r²SCAN+D3(BJ) gives the tetragonal perovskite cesium strontium chloride(100) surface (film 11.6 angstroms in thickness) (remark: doubtful: it includes the strain energy of another functional's geometry) a surface energy of 0.33 J/m².

HSE06 hybrid DFT gives the Ru3Ti5(110) surface (P4/mmm) (film 10.8 angstroms in thickness) (remark: doubtful: it includes the strain energy of another functional's geometry) a surface energy of 2.49 J/m².

BEEF-vdW predicts that the Sb5Se5S2(100) surface (C2/m) (film 13.1 angstroms in thickness) (remark: doubtful: it includes the strain energy of another functional's geometry) has a surface energy of 0.14 J/m².

r2SCAN meta-GGA predicts that the (110) surface of Ti5Co4Al (P4/mmm) (8.1 Å film) (remark: doubtful) has a surface energy of 2.17 J/m².